{"formula": "ε-FeSi", "sg": "P213", "case": "Bi substituting for Si, 1 in 16", "xc": "PET-OMat-S (machine-learned potential)", "energy of substitution [eV]": 4.5}